Calculated properties

According to DFT (PBEsol), TiV$_{2}$Mn [Immm, orthorhombic] has a speed of sound (shear waves, polycrystal) of 2.859 km/s and a Debye temperature Θ$_{D}$ from the average sound velocity of 409.9 K.